First-principles data

We ran r2SCAN meta-GGA on a Zn atom (bonded to 3 O and 1 H; to 4 O without the defect; 1.75 Å from the defect) at an O vacancy holding one H (charge +1; as H on metal; the missing O was bonded to 1 Ga and 3 Zn; nearest metals Ga at 1.7 Å, Zn at 1.9 Å, Zn at 2.5 Å, Zn at 2.6 Å and Zn at 3.2 Å) in amorphous In-Ga-Zn oxide (In:Ga:Zn = 1:1:4) (remark: such values missed their lab check; a learned potential made the glass; includes a lasting rearrangement of the glass) and found that its ⁶⁷Zn C_Q is -30.6 MHz and its EFG asymmetry parameter η is 0.49.

When Si3Ge (P-4m2) doped with antimony to 3.8×10²⁰ cm⁻³ (3.12% of the germanium sites) (neutral dopants arranged periodically in an ordered alloy, fixed undoped r2SCAN cell, without spin-orbit interaction) is calculated with TASK on r²SCAN geometries (remark: the same calculation in HSE06 missed its lab check; the sampled k-points may miss some valleys), the m*_opt (undoped host + jellium, same electron concentration) is 0.431 mₑ and the unscreened plasma energy ħω_p of the undoped host at the same electron density in jellium is 1.10 eV.

We ran RPBE//rev-vdW-DF2 on the reaction CHCHCHCHCHO* + O* → CHCHCHCCHO* + OH* on Ir(111) (remark: not checked against measurements) and found that its ΔE_rxn (species adsorbed separately) is -0.07 eV.

We ran scalar-relativistic MP2 on a free pair of neutral lithium and cesium atoms (lowest-energy electronic solution found, vs. two non-interacting atoms) (remark: not checked against measurements) and found that its interaction energy ΔE_int at 1.4 Å is 13.37 eV, its interaction energy ΔE_int at 1.5 Å is 9.720 eV, its interaction energy ΔE_int at 1.6 Å is 7.115 eV, its interaction energy ΔE_int at 1.8 Å is 3.946 eV, its interaction energy ΔE_int at 2.6 Å is 0.342 eV and its interaction energy ΔE_int at 2.8 Å is 0.015 eV.